monoclinic hafnium dioxide, lanthanum–vacancy defect pair (La$_{Hf}$–V$_{O}$), charge -2, spin 1/2, on the O site with 3 Hf at a mean 2.08 Å, about C1 symmetry, nucleus: Hf with 6 O at 2.13 to 2.44 Å, with the most spin by PBEsol on HSE06 geometries (remark: hardly checked against measurements for such a metal; the orbital term is left out, and may be large; the isotropic part lacks core polarization) -> isotropic hyperfine coupling constant of ¹⁷⁷Hf 80.7 MHz, axial hyperfine constant b of hafnium-177 with A∥ = a + 2b -8.10 MHz
one Ru atom on a free-standing pristine PtSe$_2$ monolayer with the octahedral 1T structure by RPBE on r2SCAN+rVV10 geometries (remark: the same calculation in r2SCAN+rVV10 missed its lab check; may not be converged) -> depth of the deepest binding site below the free-atom energy (positive if bound) 3.57 eV, transition-state energy for penetration relative to the free atom -2.17 eV
wurtzite GaN with Sc on 8.33% of the cation sites, (0001) film at +3% biaxial strain, one quasi-random Ga44Sc4N48 cell, single domain by r2SCAN+rVV10 (remark: this method missed its lab check) -> piezoelectric strain coefficient d$_{33}$,f of a clamped thin film, normal to the film plane 5.19 pm/V
aluminium nitride (P6$_3$mc, no. 186), N PKA, B4 (wurtzite) structure, knock-on atom with 4 bonds to Al, 192-atom box at 0 K, impulse tilted about 3° from one bond and directed towards its other end, 3° from aiming at a first neighbour, at 71° to the c axis, Al atom at forward distance 1.9 Å and lateral offset 0.1 Å by r2SCAN molecular dynamics (remark: not checked against measurements; from the kinematics of one head-on collision with a free atom) -> minimum hydrogen ion kinetic energy to reach the recoil threshold for any stable defect 149 eV, minimum helium ion kinetic energy to reach the recoil threshold for any stable defect 54.1 eV, minimum boron ion kinetic energy to reach the recoil threshold for any stable defect 38.0 eV, minimum fluorine ion kinetic energy to reach the recoil threshold for any stable defect 38.3 eV, minimum argon ion kinetic energy to reach the recoil threshold for any stable defect 48.6 eV, minimum arsenic ion kinetic energy to reach the recoil threshold for any stable defect 70.5 eV
amorphous SiBCN with 8 at.% H (Si$_{28}$B$_{24}$N$_{54}$C$_8$H$_{10}$ model), reaction B-C + HF → B-F + H-C of one molecule with one B-C bond, one site chosen for a low TS energy: bond length 1.55 Å, B under attack bound to 2 N and 1 C, departing C bound to 3 B and 1 Si at 93°, 99° and 105° from the bond by PBE0-D3(BJ) on r2SCAN+rVV10 geometries (remark: the glass is a bond-switching model; this glass's gap and easiest reactions may be those of defects) -> calculated zone-centre energy gap of the cell prior to the molecule's arrival 4.09 eV, calculated supercell band gap at Γ with the unreacted molecule nearby 4.11 eV, calculated E$_g$ (Γ point, TS) 4.14 eV, calculated Γ–Γ gap of the periodic cell in the product configuration 3.95 eV
SiO2 on Si(111), O atom (bonded to 2 Si at 1.59 to 1.60 Å with an angle of 167°; 3.0 Å from the defect's centre; 5.9 Å into the amorphous SiO2 from the interface) at interstitial H (charge +1; 5.1 Å into the amorphous SiO2 from the interface) in a stack by PBEsol ΔSCF on HSE06 geometries (remark: atoms' shifts narrowly missed their lab check; one small model of the interface) -> O 1s BE shift vs. the same atom without the defect 0.76 eV, O 1s core-level shift in the initial-state approximation, with respect to the same atom in the absence of the defect 0.80 eV, O 1s ΔBE, final-state part (with defect minus without, same atom) -0.04 eV
Si(100)-(2×1), with one H on each dimer atom, band of the twist of CH2 bonded to two C (mixed with the twist of CH2 bonded to C and Si; one mode per cell) at the reacting site after the step Si-H* + Si(nPr)Cl3 → Si-Si(nPr)Cl2* + HCl, 1.2 nm² cell by DFT (PBEsol) (remark: not checked against measurements; the product may have lower forms) -> IR intensity per cell from the dynamic dipole normal to the surface 0.3 km/mol
Sc⁺ + SH⁻ ion-pair channel in electron collisions with gas-phase Sc(SH) by B2GP-PLYP-D3(BJ)//ωB97X-D3(BJ) (remark: not checked against measurements; a ground state's spin is unsure) -> thermochemical threshold at 0 K 7.45 eV
bare TiN(100), reaction IMe → C5H8N2* (in which its C bonds to the surface's N; IMe = 1,3-dimethylimidazol-2-ylidene), 1.16 nm² cell, gas at 10 Pa by transition-state theory on r2SCAN+rVV10 (remark: this method missed its lab check on sticking probabilities) -> log10 of the prefactor of the reaction from the adsorbed state in s⁻¹ at 250 °C 12.2, decadic logarithm of the rate coefficient in s⁻¹ for reaction out of the adsorbed state at 250 °C 4.3
the gas-phase ion-pair formation e⁻ + Mo(NtBu)Br2 → MoBr2⁻ + NtBu⁺ (rearranged) + e⁻ by B2GP-PLYP-D3(BJ)//ωB97X-D3(BJ) (remark: not checked against measurements) -> thermochemical threshold at 0 K 8.76 eV
O interstitial in 1:4:1 (In:Ga:Zn) amorphous In-Ga-Zn oxide, site geometry at q = 0: peroxide, O(1)–Ga 1.92, 1.95 Å, O(2)–Ga 2.03 Å, O(2)–Zn 2.06 Å by HSE06 (relaxed in HSE06) (remark: a learned potential made the glass; not checked against measurements, and a related check on crystals missed; the RPA puts such levels lower in energy; one site in one model) -> charge-state transition level (0/−2) under the CBM 1.01 eV
monoclinic (P21/c) ZrO2 with N on 3.12% of the anion sites and compensating vacancies on 1.56% of the O sites, stress-free, Zr32O61N2 cell by DFT-LDA (remark: not checked against measurements) -> calculated bandgap (counting any defect levels) 3.40 eV
non-crystalline Al$_2$O$_3$ with 7.2 surface OH groups per square nanometer, GaCl3 adsorbed, cell footprint 1.11 nm² by ωB97M-V//r2SCAN+rVV10 (remark: not checked against measurements; includes a surface proton's move; one patch of a glass that a learned potential made; the slab has a lower form) -> E$_{ads}$ of the molecule (negative = bound) -2.28 eV
a 5-layer stack of WSe2 in AbA BcB CbC AcA CbC stacking, sites lettered from the bottom, anions in capitals by rev-vdW-DF2 (remark: not checked against measurements) -> valence-band maximum (VBM) vs. vacuum above the slab -5.104 eV, energy of the conduction band bottom with the top-side vacuum level set to zero -4.052 eV
amorphous Si3N4 with 4.3 NH2 and 4.3 NH per nm², reaction N-H* + Hf(NMe2)4 → N-Hf(NMe2)3* + HNMe2 (first ligand exchange), cell cross-section 1.16 nm² parallel to the surface by r2SCAN+rVV10 (remark: its edge-sharing tetrahedra may be unusually reactive; one patch of a glass that a learned potential made) -> difference in zero-point energy between the separated products and the separated reactants (products minus reactants) 0.02 eV
AlH(CH$_3$)I* → AlH(CH$_3$)* + I* on the Al-terminated Al$_3$Ta(110) surface by optB88-vdW//rev-vdW-DF2 (remark: this method puts whole depositions too far uphill) -> energy change of the surface reaction, each species adsorbed on its own 0.31 eV